crystal, case, theory, remark, "ΔE_B(In 1s, initial state) with respect to the pristine-film In average [eV]", initial-state In 1s core-level binding energy shift relative to the same atom in the defect-free structure [eV]
amorphous In-Ga oxide (In:Ga = 2:1), "In atom (bonded to 6 O; 3.81 Å from the defect) at an O vacancy holding two H (charge 0; as two H on metals; the missing O was bonded to 2 In and 2 Ga; nearest metals In at 1.9 Å, Ga at 2.1 Å, In at 2.1 Å, Ga at 2.9 Å and Ga at 3.4 Å)", DFT-r2SCAN, not checked against measurements; a learned potential made the glass; includes a lasting rearrangement of the glass; with the core hole its sign may differ, 0.00, -0.24